{"compound": "a free-standing (010) film of 6 cation layers cut from monoclinic (P21/c) ZrO2", "system": "with 2 HF taken up on each face per 27 Å² cell", "method": "HSE06 on r2SCAN+rVV10 geometries", "remark": "not checked against measurements; sensitive to the arrangement of H", "unsigned vacuum potential jump ΔV_vac between opposite faces [eV]": 0.00, "ionization energy shift with respect to the bare film (referenced to the bulk band edge, average of both faces) [eV]": -0.45}
{"compound": "a free-standing (-111) film of 2 cation layers cut from monoclinic (P21/c) Hf0.5Zr0.5O2", "system": "Hf and Zr in alternate planes, with 4 H2O taken up on each face per 44 Å² cell", "method": "LDA on r2SCAN+rVV10 geometries", "remark": "not checked against measurements; some molecules are loosely bound and turn easily; sensitive to the arrangement of H", "unsigned vacuum potential jump ΔV_vac between opposite faces [eV]": 0.01}
{"compound": "t-HfO₂ (100) slab in vacuum (P42/nmc, 8 cation layers)", "system": "indexed on a 3.6 × 3.6 × 5.2 Å cell, with 1 × (O replaced by NH) on each face per 37 Å² cell", "method": "HSE06 on r2SCAN+rVV10 geometries", "remark": "not checked against measurements; the film left that phase as it relaxed, and what it became depends on the search; sensitive to the arrangement of H", "unsigned vacuum potential jump ΔV_vac between opposite faces [eV]": 0.00}